* the gas-phase dissociative ionization e⁻ + Sn(O)Me → SnO⁺ + CH3 + 2 e⁻: CCSD(T)//ωB97X-D3(BJ) (remark: not checked against measurements) thermochemical threshold energy at 0 K 10.18 eV
* gaseous Zr(iPr)(OMe)3⁺, doublet, cation of: isopropyltrimethoxozirconium: ωB97X-D3(BJ) Zr-C distance (center to ligand) 2.473 Å, Zr-O distance (center to ligand) 1.885 Å, smallest C-Zr-O angle 105 degrees, largest C-Zr-O angle 109 degrees, smallest O-Zr-O angle 112 degrees, largest O-Zr-O angle 113 degrees
* gas-phase electron-impact dissociative ionization e + NHBr → NBr⁺ + H + 2e: PBE0-D3(BJ)//ωB97X-D3(BJ) (remark: not checked against measurements) thermochemical threshold energy at 0 K 13.95 eV
* hydroxylated m-HfO2(-111) surface (OH coverage: 2.3 nm⁻² terminal, 2.3 nm⁻² bridging), band of the O-H stretch of OH bonded to two Hf (one mode per cell) at the reacting site after the step O-H* + HfBr4 → O-HfBr3* + HBr, lateral cell size 1.3 nm²: rev-vdW-DF2 (remark: the product may have lower forms) mean length of the stretching bonds 0.974 Å
* gas-phase reaction RuF3 → RuF2 + F: r2SCAN-D4//PBE0-D3(BJ) (remark: not checked against measurements; spin-orbit coupling is treated only roughly) reaction enthalpy at 298 K 343.7 kJ/mol
* Ru5 Si3 [Pbam], relaxed using the r2SCAN functional, c the shortest axis and b the longest: LAK ballistic conductance per area (across the (111) plane) 0.540 ×10¹⁵ S/m²
* amorphous Si3N4 surface with 4.3 NH2 nm⁻² and 4.3 NH nm⁻², reaction N-H* + HfCp2Me2 → N-Hf(C5H5)2Me* + CH4 (HfCp2Me2 = bis(cyclopentadienyl)dimethylhafnium) at a full inhibitor layer of acetylacetone (enol) (bound by Hacac + NH2* → C5H7O2* + NH3; 3.4 per nm²), less one molecule per cell,, lateral cell area: 1.16 nm²: r2SCAN+rVV10 (remark: one patch of a glass that a learned potential made; the slab has a lower form) reacting H-C distance at the transition state 1.36 Å, reacting Hf-N distance at the transition state 2.48 Å, reacting N-H distance at the transition state 1.29 Å, reacting Hf-C distance at the transition state 2.58 Å
* gaseous MgMeCl, name: chloro(methyl)magnesium: CCSD(T)//ωB97X-D3(BJ) (remark: not checked against measurements) vertical ionization energy 9.98 eV, adiabatic ionization energy 9.25 eV, adiabatic electron affinity 0.49 eV, anion vertical detachment energy 1.09 eV
* indium zinc oxide (amorphous, 1 In per 5 Zn), O atom (bonded to 1 In and 3 Zn; 3.64 Å from the defect) at an O vacancy (charge +2; the missing O was bonded to 4 Zn; nearest metals Zn at 2.0 Å, Zn at 2.4 Å, Zn at 2.4 Å, Zn at 2.5 Å and Zn at 3.2 Å): HSE06 on r2SCAN geometries (remark: such values missed their lab check; a learned potential made the glass; includes a lasting rearrangement of the glass) quadrupole coupling C_Q of ¹⁷O -1.82 MHz
* gas-phase ligand exchange Ir(C2H4)2Cp + Al(CH3)3 → Ir(C2H4)2(CH3) + Al(CH3)2Cp: PW6B95-D3(BJ) on a saddle from the learned potential OrbMol-v2 (remark: not checked against measurements; DFT didn't confirm this saddle) transition-state electronic energy relative to the separated reactants (singlet path, step 1 of 2) 125.9 kJ/mol
* gas-phase dissociative electron attachment e⁻ + Ru(C6H6)(chd) → Ru(C6H6)⁻ + chd, chd: 1,3-cyclohexadiene: B2GP-PLYP-D3(BJ)//ωB97X-D3(BJ) (remark: not checked against measurements) thermochemical threshold energy at 0 K 3.54 eV
* 2H-WSe2 [P63/mmc], Si-for-Se substitution (Si_Se): r2SCAN+rVV10 with HSE06 band edges (remark: such peaks were too low in GaN) emission peak if radiative (electron capture at charge 0) 0.72 eV
* gas-phase dissociative ionization e⁻ + InMe2(NEtMe) → InMe2⁺ + NEtMe + 2 e⁻: B2GP-PLYP-D3(BJ)//ωB97X-D3(BJ) (remark: not checked against measurements) thermochemical threshold energy at 0 K 8.50 eV
* bare (110) face of molybdenum, MoO2Cl2 adsorbed on a full inhibitor layer of N,N-dimethylaniline (bound by PhNMe2 → C8H10N* + ½ H2; 2.0 per nm²), less one molecule per cell,, A = 1.54 nm², P = 10 Pa: transition-state theory on rev-vdW-DF2//r2SCAN+rVV10 (remark: not checked against measurements; with estimated vibrations) log10 of the equilibrium fractional coverage by the intact molecule, ignoring reactions (400 °C) 0.0
* CuCl2(001) facet, top Cu atom (originally bonded to 4 Cl) carrying 1 hfac (the surface has 1 Cl fewer), lateral cell area of 1.67 nm²: r2SCAN+rVV10 (remark: a lower magnetic state may exist) Bader charge of the Cu atom 1.12 e, total Bader charge of the ligands -0.61 e, outward displacement of the Cu atom 1.76 Å, length of the Cu atom's shortest bond to the surface 2.24 Å, number of the Cu atom's remaining bonds to the surface 3
* gaseous Ti(NMe2)⁺, cation of: (dimethylamido)titanium: ωB97M-V//ωB97X-D3(BJ) ground-state spin multiplicity 3
* rocksalt-structured AlN with 25% of its cation sites taken by Ca and 25% by Ti, fully relaxed, single Al24Ca12Ti12N48 SQS: r2SCAN (remark: the same calculation in r2SCAN+rVV10 missed its lab check) energy relative to the wurtzite phase 201.3 meV per formula unit
* isolated neutral Kr–Tc atom pair, lowest electronic state identified: scalar-relativistic r2SCAN energy of the next electron configuration found above the lowest (3 Å apart) 0.13 eV
* CoSi2 [Fm-3m], fluorite-type structure, in compression along [111], other stresses relaxed: RPBE true compressive stress (at 0.8% compressive strain) 1.83 GPa, true compressive stress (at 2% compressive strain) 4.79 GPa, true compressive stress (at 4% compressive strain) 10.1 GPa, true compressive stress (at 6% compressive strain) 15.8 GPa
* alpha-Al2O3 [R-3c], Sr-for-Al substitution (Sr_Al), q = -1, Sr relaxed off-site, no electron–phonon scattering, defect density 1e20 cm⁻³, isotropic average: PBEsol (partly with r2SCAN force constants) + T-matrix and Boltzmann transport (remark: the same calculation in r2SCAN missed its lab check on dopants that give free carriers; the defect's scattering is probably a little low) lattice thermal conductivity at 300 K (with only the defect's force-constant change) 29.3 W/(m K)
* CH3F* dissociation to CH3* + F* at the (111) surface of rhodium: RPBE//rev-vdW-DF2 (remark: only an estimate, as no saddle converged) energy of the transition state relative to the gas-phase reactant 1.49 eV
* reaction Ru(CO)5(g) → Ru(s) + 5/2 C(s) + 5/2 CO2(g): r2SCAN+rVV10//rev-vdW-DF2 (remark: this method missed its lab check, putting depositions too far uphill) electronic reaction energy -3.01 eV, reaction free energy with each gas at 1 bar (200 °C) -3.42 eV, reaction free energy with each gas at 1 bar (300 °C) -3.51 eV, reaction free energy with each gas at 1 bar (400 °C) -3.60 eV
* CH2C(CH)CH2O* on Ru(10-15): r2SCAN+rVV10//rev-vdW-DF2 (remark: the same calculation in rev-vdW-DF2 missed its lab check) formation energy (against CH4(g), H2O(g) and H2(g)) 3.13 eV
* W [Im-3m], interstitial F atom (F_i): PBEsol + defect scattering theory (remark: spin-orbit coupling would change it) residual resistivity in the dilute limit 9.36 μΩ cm per at.%
* otherwise H-terminated Si(110), band of the bend of SiH bonded to three Si (6 modes per cell) at the reacting site after the step SiH2Cl2(g) → SiHCl2* + H* (at two bonded surface atoms (bare Si and bare Si)), lateral cell size 1.3 nm²: PBEsol (remark: the product may have lower forms) harmonic wavenumber (intensity-weighted mean) 591 cm-1
* (100) ScF3 at the fivefold site, reaction Sc* + NH3(g) → Sc(NH3)* at a top Sc atom (originally bonded to 5 F), lateral cell area of 1.62 nm²: ωB97M-V//r2SCAN+rVV10 (remark: not checked against measurements) reaction energy of the ligand's uptake -1.84 eV
* amorphous InGaZnO4 quenched at 3 K/ps, Ga atom (bonded to 5 O; 3.00 Å from the defect) at an O vacancy holding two H (charge 0; as two H on metals; the missing O was bonded to 3 In and 1 Zn; nearest metals Zn at 1.9 Å, In at 2.2 Å, In at 2.2 Å, In at 2.3 Å and Ga at 3.1 Å): r2SCAN (remark: such values missed their lab check; a learned potential made the glass) quadrupole coupling C_Q of ⁷¹Ga -17.6 MHz, field-gradient asymmetry η 0.63
* Al1 Ru1 [Pm-3m], free-standing [111] NW (diameter 1.56 nm), modeled as a periodic Al37Ru37 cell of 74 atoms: r2SCAN (remark: magnetic here, unlike the bulk, perhaps spuriously) mean change in bond length on relaxing from the ideal cut -0.7 %, largest distance between nuclei across the wire 14.3 Å
* oxygen vacancy in amorphous indium–gallium–zinc oxide (In:Ga:Zn atomic ratio 2:1:2), S5 (161-atom structural model): HISS (remark: a learned potential made the glass; not checked against measurements; corrected for the glass's own relaxation) long-range migration barrier from the deepest site (charge +2) 1.76 eV
* non-polar orthorhombic (Pbcn) HfO2 with B on 12.5% of the cation sites and compensating vacancies on 3.12% of the O sites, stress-free, one quasi-random Hf28B4O62 cell: r2SCAN+rVV10 effective coordination number of B 3.0, mean bond length of B 1.401 Å, effective coordination number of Hf 5.5, mean bond length of Hf 2.065 Å, effective coordination number of O 2.4, mean bond length of O 1.929 Å
* rutile SnO2, Al–vacancy complex (Al_Sn–V_O), charge +2, spin 1/2, about Cs symmetry, nucleus: O with 1 Al at 1.91 Å and 2 Sn at 2.12 to 2.13 Å, 2.63 Å from the atom with the most spin, mean of 2 alike: r2SCAN on HSE06 geometries quadrupole coupling eQVzz/h of ¹⁷O 4.94 MHz, net spin on the atom (in its Voronoi cell) 0.083 electrons
* one Ti atom on free-standing pristine monolayer 1H-WSe2, at 6% biaxial tension: rev-vdW-DF2 on r2SCAN+rVV10 geometries (remark: the same calculation in r2SCAN+rVV10 missed its lab check; may not be converged; the highest hop lies on one face, not in the crossing) energy relative to the free atom (at the transition state for passing through) -1.74 eV